[MACE-MPA-0 (machine-learned potential)] aluminium niobate (AlNbO4) in Pbcn: formation energy = -2.90 eV/atom
[DFT-LDA] GeBiSbTe4 in R3m: formation energy = -0.14 eV/atom